Simulation summary

Within B3LYP-D4/C-PCM, H2O (assisted by NH3) + Si(NHSiH3)2(NH2)-NHSiH3 (nitride cluster model) in water, fourth transition state of Si-N bond cleavage (3 further explicit waters, etchant at 1 mol/L, associative path; at this point: H transfer) is found to have a Si–N distance to the leaving group of 2.040 Å and a magnitude of the unstable-mode frequency of 684 cm⁻¹.
an intermediate of the gas-phase reaction Zr(N(CH3)2)4 + Si(NH2)4 → Zr(N(CH3)2)3(NH2) + Si(NH2)3(N(CH3)2) (singlet, with both the old and the new bonds; second reactant: a molecular model of an amino group; surface modeled: silicon nitride) was studied in ωB97X-D3(BJ), where its Si–N separation for the bond created by the reaction equals 2.00 Å and its Si-N Mayer bond order (bond formed by the reaction) equals 0.70.